Simulation summary

A free-standing wire, 1.74 nm across and running along [110], of CoAl [Pm-3m] (84 atoms per repeat, as Al42Co42) was studied in DFT-PBEsol, where its average change in bond distances from the unrelaxed bulk cut to the optimized geometry equals -0.5 % and its maximum internuclear distance across the wire equals 16.7 Å.

A free-standing wire, 0.47 nm across and running along [100], of ScAl [Pm-3m] (3 atoms per repeat, as Al2Sc) was studied in DFT-r2SCAN (remark: the relaxation wasn't fully converged; magnetic here, unlike the bulk, perhaps spuriously), where its average change in bond distances from the unrelaxed bulk cut to the optimized geometry equals -5.3 % and its maximum internuclear distance across the wire equals 2.8 Å.

Within DFT-r2SCAN, a free-standing wire, 0.98 nm across and running along [100], of PtSi [Pnma] (28 atoms per repeat, as Pt14Si14) (remark: partly reconstructed from the ideal cut) is found to have an average change in bond distances from the unrelaxed bulk cut to the optimized geometry of -1.6 % and a maximum internuclear distance across the wire of 9.0 Å.